Zn3MoN4 (No. 31) was studied in r2SCAN with the gap of HSE06, with independent particles, where its n_max at 532 nm equals 2.88.